Computed values

Compound & Space group & Case & Functional & E$_{surf}$ [J/m²] \\
\hline
maslovite (BiPtTe) & - & (210) surface & r²SCAN & 0.46 \\
HfTi3 & P63/mmc & (10-11) surface & r2SCAN+rVV10 & 2.37 \\
Ag$_2$GeHgS$_2$Te$_2$ & C2 & (11$\bar{1}$) surface & r2SCAN+rVV10 & 0.35 \\
Ti$_4$NiBi$_2$ intermetallic & I4/mcm & (110) surface, ISPIN = 1 & r²SCAN & 0.85 \\